Calculated properties

formula & space group & theory & result \\
\hline
triclinic Mg$_{2}$B$_{2}$O$_{5}$ & - & r2SCAN meta-GGA & average Mg Bader charge 1.77 e; average B Bader charge 2.42 e; average O Bader charge -1.68 e \\
GaIrNiHf & No. 119 & r2SCAN meta-GGA & average Hf Bader charge 1.68 e; average Ni Bader charge -0.34 e; average Ir Bader charge -1.57 e; average Ga Bader charge 0.22 e \\
Cu2AuAsS4 & I-42m & r2SCAN meta-GGA & average Cu Bader charge 0.57 e; average Au Bader charge 0.21 e; average As Bader charge 1.02 e; average S Bader charge -0.59 e \\
Ga$_{6}$RhLa & No. 123 & r2SCAN meta-GGA & average La Bader charge 1.45 e; average Rh Bader charge -1.05 e; average Ga Bader charge -0.07 e \\